First-principles data

gas-phase proton-transfer reaction GeCl(OCH3)3 + CH3OH → Ge(OCH3)4 + HCl | ωB97M-V//ωB97X-D3(BJ) | 298 K reaction enthalpy: 30.8 kJ mol⁻¹ | Gibbs free energy of the products relative to the reactants at 100 °C and 1 bar: 38.1 kJ mol⁻¹ | Gibbs free energy of the products relative to the reactants at 200 °C and 1 bar: 40.6 kJ mol⁻¹ | Gibbs free energy of the products relative to the reactants at 300 °C and 1 bar: 43.2 kJ mol⁻¹ | Gibbs free energy of the products relative to the reactants at 400 °C and 1 bar: 45.8 kJ mol⁻¹
homogeneous gas reaction in which WOF4 and SiCl(CH3)3 swap ligands to yield WOClF3 and SiF(CH3)3 | CCSD(T)//ωB97X-D3(BJ) (remark: not checked against measurements) | 298 K reaction enthalpy: -17.8 kJ mol⁻¹
the gas-phase silylation Ir(acac)(cod) + SiH2Cl2 → Ir(SiHCl2)(cod) + Hacac, Hacac: acetylacetone (enol), acac: acetylacetonate, cod: 1,5-cyclooctadiene | PW6B95-D3(BJ)//ωB97X-D3(BJ) (remark: not checked against measurements; an atom bridges the metal and another atom in the product) | 298 K reaction enthalpy: 92.6 kJ mol⁻¹
Ta(CH3)3Cl2 + OH → Ta(CH2)(CH3)2Cl2 + H2O (abstraction, gas phase) | PBE0-D3(BJ)//ωB97X-D3(BJ) (remark: the same calculation in ωB97M-V missed its lab check on transition metals' reaction enthalpies) | 298 K reaction enthalpy: -85.6 kJ mol⁻¹
IrCl3 + SiCl3 → IrCl2 + SiCl4 (abstraction, gas phase) | PW6B95-D3(BJ)//ωB97X-D3(BJ) (remark: the same calculation in ωB97M-V missed its lab check on transition metals' reaction enthalpies; strong spin-orbit coupling is left out) | 298 K reaction enthalpy: -206.0 kJ mol⁻¹
gas-phase ligand exchange Ta((CH3)3CN)(N(CH3)2)3 + BCl3 → Ta((CH3)3CN)(N(CH3)2)2Cl + BCl2N(CH3)2 | ωB97M-V//ωB97X-D3(BJ) (remark: not checked against measurements) | 298 K reaction enthalpy: -159.1 kJ mol⁻¹ | Gibbs free energy of the products relative to the reactants at 100 °C and 1 bar: -163.8 kJ mol⁻¹ | Gibbs free energy of the products relative to the reactants at 200 °C and 1 bar: -165.1 kJ mol⁻¹ | Gibbs free energy of the products relative to the reactants at 300 °C and 1 bar: -166.4 kJ mol⁻¹ | Gibbs free energy of the products relative to the reactants at 400 °C and 1 bar: -167.6 kJ mol⁻¹